rhombohedral Mn₃Ga₄ in R3̄m | HSE | computed Eg 0.00 eV
monoclinic WPO₅ in C2/c, N_O (site 1 of 3), 1 in 20 | GGA-PBEsol | energy of substitution 2.52 eV
trigonal HfZr₂TaN₄ in P3m1, neutral V_Zr (site 1 of 2), 32-atom cell | GGA-PBEsol | electronic density of states near the Fermi level (within about 0.4 eV) 0.236 states/eV per atom
orthorhombic V₃Ru₅ in Pbam, Fe_V (8-fold site), 1 in 12 | r²SCAN | electronic density of states near the Fermi level (within about 0.4 eV) 0.558 states/eV per atom | spin polarisation near the Fermi level 4.62 % | net μ_spin per cell 3.724 μ_B | highest spin magnetic moment among all atomic sites 3.042 μ_B
UNi2P2 in I4/mmm, (100) surface, 5.6 Å film | PBEsol+SOC (remark: doubtful) | surface energy σ 2.08 J m⁻²
orthorhombic SiS₂, Cu_Si, 1 in 12 | rVV10 | energy of substitution 3.57 eV
tetragonal PdNi₂Sn in P4/mmm, In_Sn, 25% In | rVV10 | electronic density of states near the Fermi level (within about 0.4 eV) 0.930 states/eV per atom
monoclinic Fe₂Pt₄Ni₃ in C2/m, neutral Fe_Ni (next to 4 Fe and 8 Pt), 36-atom cell | HSE | electronic density of states near the Fermi level (within about 0.4 eV) 0.314 states/eV per atom | spin polarisation near the Fermi level -33.68 % | net μ_spin per cell 46.28 μ_B | highest spin magnetic moment among all atomic sites 3.646 μ_B
cubic IrRhCuSi in F4̄3m, neutral V_Cu, 32-atom cell | r²SCAN (remark: doubtful: the average over energy may be far from the value at the Fermi level itself, and can even change the other way) | electronic density of states near the Fermi level (within about 0.4 eV) 0.438 states/eV per atom
trigonal Sc₃Pt₂Sn₃ in P31m | HSE | electronic density of states near the Fermi level (within about 0.4 eV) 0.354 states/eV per atom
tetragonal Fe₄CoSi in P4/mmm | N12 | electronic density of states near the Fermi level (within about 0.2 eV) 0.745 states/eV per atom | spin polarisation near the Fermi level -42.64 % | highest spin magnetic moment among all atomic sites 2.629 μ_B
VFe2Pd6 in Fmmm | MACE-MPA-0 (machine-learned potential) | VRH shear modulus G 68.32 GPa | aggregate Young's modulus Y (VRH) 179.6 GPa | Poisson's ratio (Voigt–Reuss–Hill average) 0.315 | speed of sound (longitudinal, polycrystalline) 4.973 km s⁻¹ | polycrystalline transverse sound velocity 2.586 km s⁻¹ | ΘD (elastic) 353.6 K